Ca2CuSi (No. 38) / r²SCAN / formation energy -0.36 eV/atom
Co2Ge2Y (No. 139) / r²SCAN / formation energy -0.56 eV/atom
GeHf2 (No. 140) / r²SCAN / formation energy -0.72 eV/atom
Ca3NaO6Ru (No. 167) / r²SCAN / formation energy -2.46 eV/atom